LAK on r2SCAN geometries predicts that an O atom (bonded to 2 Ga and 1 Zn; 3.09 Å from the defect) at interstitial H (charge -1; as H on metal; nearest metals Ga at 1.5 Å, Zn at 2.5 Å, In at 2.6 Å, Zn at 2.9 Å and In at 3.3 Å) in InGaZnO<sub>4</sub> quenched into the amorphous state at 270 K ps⁻¹ (remark: such values missed their lab check; a learned potential made the glass; usually not the lowest form at this charge) has a quadrupole coupling C_Q of ¹⁷O of 5.24 MHz.